First-principles data

CuZrHf2 in P4/mmm by PBEsol => B_0 120 GPa
Sn2Si2CGe3 in Pmm2 by PET-OMat-S (machine-learned potential) => B_0 69 GPa
CaWO4 (calcium tungstate) in I41/a by r2SCAN => B_0 85 GPa; vs observed: bulk modulus = 76.5 GPa (scheelite, single crystal, 298 K, adiabatic)
Si in Ia-3, at 2 GPa by PET-OMAD-S (machine-learned potential) => B_0 94 GPa; vs observed: Si (Si-III (bc8), Ia-3): bulk modulus = 117 GPa (pressure derivative fixed at 5, compression)
Mn2Sr2OSe2F2 in I4/mmm by SevenNet-l3i5 (machine-learned potential) => B_0 64 GPa
AlYN2 in C2/m by PBEsol => B_0 129 GPa
LaCsSe2O8 in P-3m1 by PBEsol => B_0 18 GPa
InTa3 in P4/mmm by PBEsol => B_0 169 GPa